Calculations on ordered Sn0.5Si0.5O2 (C2) (+1% axial strain in the [010] direction) with GGA-PBE yield a conduction-band effective mass of 0.64 m0.
With GGA-PBEsol, we obtain for Sc2HfSiO7 (Cm) a conduction-band effective mass of 2.22 m0.
Calculations on a two-dimensional crystal of Bi2InSbS6 with r²SCAN+D3(BJ) yield a conduction-band effective mass of 0.22 m0.
Calculations on a sheet of PbSnO2 with LDA yield a conduction-band effective mass of 0.63 m0.
Calculations on BaSrZrTiO6 (Pmm2) (-1.5% axial strain in the [001] direction) with GGA-PBE yield a conduction-band effective mass of 0.65 m0.
Calculations on GeC7 (P-43m) with revPBE yield a conduction-band effective mass of 0.42 m0.
With GGA-PBEsol, we obtain for BaSrHfZrO6 (Pmmm) a conduction-band effective mass of 0.47 m0.
Calculations on LiPF6 (R-3) with GGA-PBE yield a conduction-band effective mass of 0.84 m0.
Calculations on ZnCdAl4Se8 (C2) with r²SCAN+rVV10 yield a conduction-band effective mass of 0.21 m0.
With GGA-PBEsol, we obtain for Ag2TaNbO6 (R3) (+1% biaxial strain in the (0001) plane) a conduction-band effective mass of 0.66 m0.
With optB88-vdW, we obtain for ordered Ge0.1Si0.9 (I-4m2) (+1.6% axial strain in the [100] direction) a conduction-band effective mass of 0.28 m0.
With vdW-DF-cx, we obtain for BaSrTi2O6 (P4/mmm) (+1.5% shear strain between [110] and [001]) (remark: doubtful: the result may have an error that comes from the set-up or the analysis) a conduction-band effective mass of 0.57 m0.
Calculations on In3AlN4 (Cm) with TPSS (remark: doubtful: the gap is so narrow that the bands may be inverted) yield a conduction-band effective mass of 0.05 m0.
Calculations on NaLiB2O4 (I-4) (-1.2% uniaxial strain along [110]) with SCAN yield a conduction-band effective mass of 0.64 m0.
With r²SCAN, we obtain for LaZnPO (P4/nmm) (+0.5% biaxial strain in the (100) plane) a conduction-band effective mass of 0.26 m0.
With GGA-PBEsol, we obtain for Sc3InGa2N6 (Cm) (biaxially strained by +1.5% in the (001) plane) a conduction-band effective mass of 0.48 m0.
Calculations on BeHgS2 (R3m) with GLLB-SC yield a conduction-band effective mass of 0.19 m0.
Calculations on InBO3 (Pmmn) with GGA-PBE yield a conduction-band effective mass of 0.39 m0.
With revPBE+D3(BJ), we obtain for SnGe2Si3N8 (C2) a conduction-band effective mass of 0.31 m0.
Calculations on MgZnO2 (R3m) with r²SCAN yield a conduction-band effective mass of 0.28 m0.
Calculations on Sc2InAlN4 (Pmmm) (at 10 GPa) with GGA-PBE yield a conduction-band effective mass of 0.27 m0.
Calculations on Sr3HfTiO7 (I4mm) with MS2 yield a conduction-band effective mass of 0.70 m0.
Calculations on LiAgCl2 (R-3m) with PBE+D3(BJ) yield a conduction-band effective mass of 0.39 m0.
Calculations on GeSi2O6 (C2/c) with GGA-PBE yield a conduction-band effective mass of 0.52 m0.